{"formula": "ordered AlAs0.25P0.75", "sg": "No. 215", "xc": "PET-OMAD-S (machine-learned potential)", "Hill shear modulus [GPa]": 40.35, "E_VRH [GPa]": 103.3, "highest zone-center phonon frequency of the computed cell [cm^-1]": 419.4, "ΔH_mix relative to AlAs (F-43m) and AlP (F-43m) [meV per atom]": 4.045, "isotropic Poisson ratio (VRH)": 0.281, "empirically estimated Vickers hardness [GPa]": 6.093}